Computed values

## La2SiO5(010)/InGaSb2(100) [zincblende (110)] junction
r2SCAN+rVV10 results
W_sep: 0.84 J/m^2
shortest interatomic distance across the interface: 2.20 Å
dipole potential step across the interface: -1.72 eV

## Sr(0001)/WB(001) junction
r2SCAN+rVV10 results
W_sep: 2.03 J/m^2
shortest interatomic distance across the interface: 2.76 Å
work function difference (film minus the substrate): -1.92 eV

## CaSb2O6(10-12)/GaP(100) heterojunction
r2SCAN+rVV10 with HSE06 band edges results
VBO (film relative to the substrate): -3.78 eV
CBO (film relative to the substrate): -1.19 eV

## Si→In substitution at the Ti5Si3(10-11)/Si(001) junction interface, 0.56×10¹⁴ cm⁻²
r²SCAN results
remark: another sort of site lies lower; an idealized interface; this method failed its lab check
ΔφBn, doped minus clean interface: 0.11 eV